DFT results

Calculations on an isolated Ga adatom on Cu(111) with RPBE (remark: the same calculation in r2SCAN+rVV10 missed its lab check on barriers) yield an activation energy for adatom hopping along the easiest direction of 0.038 eV.